Calculated properties

Ni3Al (space group P63/mmc), (0001) surface, 8.1 Å film
functional: PBEsol
mean distance to the nearest neighbour: 2.449 Å
distance between the film's outermost nuclei: 6.130 Å
shortest distance between two atoms: 2.437 Å

BaCaCdAsBi (space group Cmc21), (110) surface, 8.9 Å film
functional: r²SCAN
mean distance to the nearest neighbour: 2.904 Å
distance between the film's outermost nuclei: 8.133 Å
shortest distance between two atoms: 2.703 Å

AuAgIn (space group P4/nmm), (001) surface plane, thickness t = 8.7 Å
functional: r²SCAN
mean distance to the nearest neighbour: 2.770 Å
distance between the film's outermost nuclei: 6.843 Å
shortest distance between two atoms: 2.767 Å

MnCoSn4 (space group I422), (100) surface plane, thickness t = 9.6 Å
functional: PBEsol
mean distance to the nearest neighbour: 2.612 Å
distance between the film's outermost nuclei: 8.699 Å
shortest distance between two atoms: 2.568 Å

YRh2As2 (space group P4/nmm), (100) surface plane, thickness t = 4.2 Å
functional: r²SCAN
mean distance to the nearest neighbour: 2.510 Å
distance between the film's outermost nuclei: 2.657 Å
shortest distance between two atoms: 2.419 Å

Ti6Ru5Ir (space group Immm), (001) surface plane, thickness t = 6.5 Å
functional: r²SCAN
mean distance to the nearest neighbour: 2.607 Å
distance between the film's outermost nuclei: 4.388 Å
shortest distance between two atoms: 2.551 Å

K2LiGaAs2 (space group Cmce), (110) surface plane, thickness t = 4.8 Å
functional: HSE06
mean distance to the nearest neighbour: 2.692 Å
distance between the film's outermost nuclei: 4.367 Å
shortest distance between two atoms: 2.318 Å

antipolar orthorhombic ZrO2, (010) surface plane, thickness t = 5.0 Å
functional: HSE06
mean distance to the nearest neighbour: 1.996 Å
distance between the film's outermost nuclei: 4.197 Å
shortest distance between two atoms: 1.938 Å

BaRu2Ge2 (space group Fddd), (100) surface plane, thickness t = 6.3 Å
functional: r²SCAN
mean distance to the nearest neighbour: 2.561 Å
distance between the film's outermost nuclei: 4.763 Å
shortest distance between two atoms: 2.337 Å

GdOs2 (space group P63/mmc), (10-10) surface, 13.7 Å film
functional: PBEsol
mean distance to the nearest neighbour: 2.686 Å
distance between the film's outermost nuclei: 12.45 Å
shortest distance between two atoms: 2.435 Å

HfTa3C2As2 (space group P3m1), (11-20) surface plane, thickness t = 5.0 Å
functional: r²SCAN
mean distance to the nearest neighbour: 2.263 Å
distance between the film's outermost nuclei: 4.095 Å
shortest distance between two atoms: 2.089 Å

ZrCo2Al (space group Fm-3m), (110) surface, 10.6 Å film
functional: PBEsol
mean distance to the nearest neighbour: 2.520 Å
distance between the film's outermost nuclei: 8.636 Å
shortest distance between two atoms: 2.421 Å